First-principles data

compound; space group; case; theory; remark; formation energy [eV per atom]; experiment
orthorhombic O3RuSr; Imma, No. 74; -; DFT (PBEsol); doubtful: it includes the strain energy of another functional's geometry; -1.86; -
orthorhombic F6Fe2LiNa; Amm2, No. 38; FM ordering; vdW-DF-cx; -; -2.39; -
monoclinic Cd3CuO8Zn4; Cm, No. 8; -; RPBE; doubtful: it includes the strain energy of another functional's geometry; -1.04; -
tetragonal BaFe2HfO6; P4/mmm, No. 123; -; r2SCAN meta-GGA; doubtful: it includes the strain energy of another functional's geometry; -2.16; -
orthorhombic N4Nb3Ta; Imm2, No. 44; -; MACE-MPA-0 (machine-learned potential); -; -1.09; -
trigonal Al3AsSb2; P3m1, No. 156; -; SCAN; doubtful: it includes the strain energy of another functional's geometry; -0.29; -
rhombohedral LiO6SbSr3; R-3c, No. 167; -; revPBE; -; -2.25; -
tetragonal HfNbO6Sr2; P4/mmm, No. 123; -; r2SCAN meta-GGA; -; -3.32; -
Cs2Ni3HfF12; R-3m; -; PBE+U; -; -3.04; -
monoclinic InO6Sc3; Cm, No. 8; -; SevenNet-0 (machine-learned potential); -; -3.02; -
cubic FeH6Sr2; Fm-3m, No. 225; -; DFT (PBE); -; -0.51; -
hexagonal Ga2SeTe; P-6m2, No. 187; -; DFT-LDA; doubtful: it includes the strain energy of another functional's geometry; -0.38; -
tetragonal O8SiSnZn4; I-4, No. 82; -; MACE-MPA-0 (machine-learned potential); -; -1.84; -
NiSi2; Fm-3m; -; DFT-LDA; -; -0.45; formation enthalpy = -86.5 kJ/mol (298 K)
rhombohedral C2HfVW; R3m, No. 160; -; DFT-LDA; doubtful: it includes the strain energy of another functional's geometry; -0.47; -
trigonal Al4Cu2Ni3Ru; P3m1, No. 156; -; AM05; -; -0.28; -
orthorhombic BiIrS; Pmn21, No. 31; -; BLYP; doubtful: it includes the strain energy of another functional's geometry; -0.02; -
tetragonal Cd4HgTe5; I-4, No. 82; -; vdW-DF-cx; doubtful: it includes the strain energy of another functional's geometry; -0.28; -
hexagonal Ga3In2Zr3; P-6m2, No. 187; -; PET-OMat-S (machine-learned potential); -; -0.28; -
trigonal AlGa5P6; P31m, No. 157; -; DFT (PBEsol); -; -0.43; -
InAlN2; R3m; -; rev-vdW-DF2; -; -0.68; -
monoclinic As2S3Sb2Te3; Cm, No. 8; -; DFT (PBE); doubtful: it includes the strain energy of another functional's geometry; -0.04; -
rhombohedral Mg3O4Zn; R-3m, No. 166; -; DFT (PBEsol); -; -2.42; -
tetragonal HfS5W; I4mm, No. 107; -; AM05; -; -0.47; -